First-principles data

Task: estimate the B3LYP-D4/C-PCM result for the intermediate in the aqueous cleavage of the Hf-N bond of Hf(OH)3-NH2 (a cluster model of the oxidised surface of a nitride of Hf) by F⁻ (3 further explicit waters, etchant at 1 mol/L, a path on which the metal first binds the new group; at this point: with the bond whole and a new group other than water on the metal).
Answer: Hf-N bond distance (bond to the leaving group) 2.418 angstrom, length of the new Hf-F bond 2.037 angstrom and ∠(new bond, bond to LG) 80 deg

Task: estimate the rev-vdW-DF2 result for surface-bound SiH₄ on (210)-oriented TiSi (silicon termination, axial lengths b < c < a).
Answer: change in zero-point energy upon adsorption 0.05 eV, net Bader charge of the adsorbate -0.50 e, work function change upon adsorption at one adsorbate per 0.97 nm² 0.15 eV and highest adsorbate normal-mode frequency (harmonic approximation) 2105 cm⁻¹

Q: What does PBEsol on r2SCAN geometries give for cobalt diffusion by exchange with a vacancy in TaSi₂ (#180) (replacing tantalum, with a tantalum-site vacancy as its partner) (remark: the same calculation in r2SCAN missed its lab check; an upper bound; a lower path may be missing)?
A: The activation energy for diffusion with a frozen-in vacancy concentration is 5.11 eV.

Q: What does PBE0-D3(BJ)//ωB97X-D3(BJ) give for gaseous Zr(iPr)(OMe)3 (name: isopropyltrimethoxozirconium) (remark: not checked against measurements)?
A: The ionisation energy (vertical) is 7.74 eV and the adiabatic ionization energy is 6.97 eV.